compound, symmetry, theory, calculated lowest direct bandgap [eV]
Mg2TiSiO6, R3, HSE06, 5.115